MACE-MPA-0 (machine-learned potential) gives NaSc2BiO6 (#146) a G_VRH of 54.31 GPa, an isotropic Young's modulus in the Voigt–Reuss–Hill (VRH) scheme of 141.3 GPa, an elastic tensor component C11 of 203.2 GPa, an elastic tensor component C12 of 96.37 GPa, an elastic tensor component C13 of 68.97 GPa and an elastic tensor component C33 of 190.6 GPa.

PET-OMAD-S (machine-learned potential) gives ordered GaAs0.8Sb0.2 (#119) a G_VRH of 35.50 GPa, an isotropic Young's modulus in the Voigt–Reuss–Hill (VRH) scheme of 88.70 GPa, an elastic tensor component C11 of 113.2 GPa, an elastic tensor component C12 of 20.91 GPa, an elastic tensor component C13 of 42.85 GPa and an elastic tensor component C33 of 90.83 GPa.

PET-OMat-S (machine-learned potential) gives Sr2AuSb (#123) a G_VRH of 20.03 GPa, an isotropic Young's modulus in the Voigt–Reuss–Hill (VRH) scheme of 50.61 GPa, a structural energy difference relative to the Fm-3m form of 73.04 meV atom⁻¹, a ν_VRH of 0.264, an aggregate compressional wave velocity V_P of 3.079 km/s and a speed of sound (shear waves, polycrystal) of 1.745 km/s.

PET-OMat-S (machine-learned potential) predicts that ordered AlP0.2Sb0.8 (#160) has a G_VRH of 29.35 GPa, an isotropic Young's modulus in the Voigt–Reuss–Hill (VRH) scheme of 74.30 GPa, an elastic tensor component C11 of 95.62 GPa, an elastic tensor component C12 of 33.80 GPa, an elastic tensor component C13 of 27.27 GPa and an elastic tensor component C33 of 107.9 GPa.

MACE-MPA-0 (machine-learned potential) gives NaLa2AgTe4 (#10) a G_VRH of 9.22 GPa, an isotropic Young's modulus in the Voigt–Reuss–Hill (VRH) scheme of 25.05 GPa, a ν_VRH of 0.359, an aggregate compressional wave velocity V_P of 2.717 km/s, a speed of sound (shear waves, polycrystal) of 1.274 km/s and a Debye temperature derived from elastic moduli of 132.3 K.

PET-MAD-S 1.6 (machine-learned potential) gives Be3ZnS3Te (#160) a G_VRH of 48.90 GPa, an isotropic Young's modulus in the Voigt–Reuss–Hill (VRH) scheme of 121.3 GPa, an elastic tensor component C11 of 154.4 GPa, an elastic tensor component C12 of 47.76 GPa, an elastic tensor component C13 of 34.25 GPa and an elastic tensor component C33 of 159.2 GPa.

PBEsol gives ZrSeH2 (R3m) a G_VRH of 70.92 GPa, an isotropic Young's modulus in the Voigt–Reuss–Hill (VRH) scheme of 175.0 GPa, an elastic tensor component C11 of 234.2 GPa, an elastic tensor component C12 of 65.73 GPa, an elastic tensor component C13 of 36.90 GPa and an elastic tensor component C33 of 239.5 GPa.

PBEsol predicts that PdPtS2 (#47) has a G_VRH of 26.35 GPa, an isotropic Young's modulus in the Voigt–Reuss–Hill (VRH) scheme of 74.02 GPa, a ν_VRH of 0.405, an aggregate compressional wave velocity V_P of 4.460 km/s, a speed of sound (shear waves, polycrystal) of 1.785 km/s and a Debye temperature derived from elastic moduli of 228.2 K.

SevenNet-l3i5 (machine-learned potential) gives V3Nb (#123) a G_VRH of 40.75 GPa, an isotropic Young's modulus in the Voigt–Reuss–Hill (VRH) scheme of 113.7 GPa, an elastic tensor component C11 of 230.6 GPa, an elastic tensor component C12 of 164.9 GPa, an elastic tensor component C13 of 143.4 GPa and an elastic tensor component C33 of 254.1 GPa.

MACE-MPA-0+D3(BJ) (machine-learned potential) gives Nd2W2O9 (#2) a G_VRH of 48.18 GPa, an isotropic Young's modulus in the Voigt–Reuss–Hill (VRH) scheme of 126.0 GPa, a ν_VRH of 0.307, an aggregate compressional wave velocity V_P of 4.756 km/s, a speed of sound (shear waves, polycrystal) of 2.509 km/s and a Debye temperature derived from elastic moduli of 352.0 K.

PBEsol predicts that Sr2AuAs (#160) has a G_VRH of 15.15 GPa, an isotropic Young's modulus in the Voigt–Reuss–Hill (VRH) scheme of 39.33 GPa, a structural energy difference relative to the Fm-3m form of 133.3 meV atom⁻¹, a ν_VRH of 0.298 and an aggregate compressional wave velocity V_P of 3.002 km/s.

PET-OMAD-S (machine-learned potential) gives ordered Ge0.4Si0.6 (#74) a G_VRH of 46.17 GPa, an isotropic Young's modulus in the Voigt–Reuss–Hill (VRH) scheme of 115.9 GPa, a ν_VRH of 0.256, a calculated Vickers hardness (empirical relation) of 6.971 GPa, an aggregate compressional wave velocity V_P of 6.220 km/s and a speed of sound (shear waves, polycrystal) of 3.563 km/s.